DFT results

clean (111) surface of copper, surface Cu atom (bonded to 9 Cu, and to N of the adsorbate; 0.2 Å above the adsorbate-free surface's top heavy atom) beside intact adsorbed (3-aminopropyl)triethoxysilane, 0.67 nm⁻² coverage by r2SCAN+rVV10 -> smallest bonded Cu–Cu distance 2.54 Å, d_max(Cu–Cu) 2.61 Å, Cu–N(ads) bond length 2.10 Å